DFT results

Within r²SCAN, Pd on the Pt site (PdPt) (next to 2 Co, 4 Fe, 2 Ni and 4 Pt) in Fe4Co2Pt5Ni5 (space group Amm2, No. 38) (1 in 10) is found to have a DOS near E_F (about ±0.4 eV) of 0.560 states/eV per atom, a near-E_F spin polarization of -43.70 %, a total spin magnetic moment of the cell of 43.75 μB and a largest local spin magnetic moment μ_spin of 3.338 μB. Bi on the Se site (BiSe) (site 3 of 7) in TiMo3Se7Te (space group P1, No. 1) (1 in 14) was studied in OFR2, where its DOS near E_F (about ±0.4 eV) equals 0.537 states/eV per atom. Within LDA, neutral antisite Pt on the Ag sublattice (PtAg) in PtAgF6 (space group R-3, No. 148) (32-atom cell) is found to have a DOS near E_F (about ±0.4 eV) of 0.608 states/eV per atom. Within r²SCAN, Y4ZnAl3 (space group P4/mmm, No. 123) is found to have a DOS near E_F (about ±0.4 eV) of 0.448 states/eV per atom. A neutral interstitial C atom (C_i) in MgTi2Pt2 (space group P4/mbm, No. 127) (30-atom cell) was studied in r²SCAN, where its DOS near E_F (about ±0.4 eV) equals 0.569 states/eV per atom. Within WC, a neutral vacant Al site (VAl) (site 7 of 7) in Mg3Al13 (space group Amm2, No. 38) (32-atom cell) (remark: doubtful: the k-mesh, or the interpolation on it, may be too coarse) is found to have a DOS near E_F (about ±0.4 eV) of 0.369 states/eV per atom. A neutral vacant Ni site (VNi) in CaNi3O4 (space group Pm-3n, No. 223) (32-atom cell) was studied in optB88-vdW, where its DOS near E_F (about ±0.4 eV) equals 0.459 states/eV per atom, its near-E_F spin polarization equals -6.95 %, its total spin magnetic moment of the cell equals 0.662 μB and its largest local spin magnetic moment μ_spin equals 0.273 μB. Within PBEsol, SrCaMg2Hg4Al4 (space group C2/m, No. 12) is found to have a DOS near E_F (about ±0.4 eV) of 0.384 states/eV per atom and a ΔH_mix relative to CaMgHg2Al2 (P-3m1) and SrMgHg2Al2 (P-3m1) of 5.801 meV/atom. Within HSE06, YScCu (space group I4mm, No. 107) is found to have a DOS near E_F (about ±0.4 eV) of 0.701 states/eV per atom. CaIrO3 (space group P6322, No. 182) was studied in OFR2, where its DOS near E_F (about ±0.4 eV) equals 0.468 states/eV per atom. A neutral vacant Ba site (VBa) (next to 4 Ir and 4 Sn) in Ba2Ir2SnSi (space group P4mm, No. 99) (24-atom cell) was studied in HSE12s, where its DOS near E_F (about ±0.4 eV) equals 0.467 states/eV per atom. Within SOGGA11, ZrRuCo4 (space group F-43m, No. 216) is found to have a DOS near E_F (about ±0.4 eV) of 1.433 states/eV per atom, a near-E_F spin polarization of -44.23 % and a largest local spin magnetic moment μ_spin of 1.441 μB. Within HSE06, CaY2Au2AgIn3 (space group Imm2) is found to have a DOS near E_F (about ±0.4 eV) of 0.364 states/eV per atom. B on the C site (B_C) in V3Al2C (space group P4132, No. 213) (12.5% B) was studied in HSE06, where its DOS near E_F (about ±0.4 eV) equals 0.361 states/eV per atom. Ni3Cu2Al (space group P-3m1, No. 164) was studied in HSE06, where its DOS near E_F (about ±0.4 eV) equals 0.416 states/eV per atom. Within r²SCAN, MoSi3C4 (space group Pmm2) is found to have a DOS near E_F (about ±0.4 eV) of 0.269 states/eV per atom.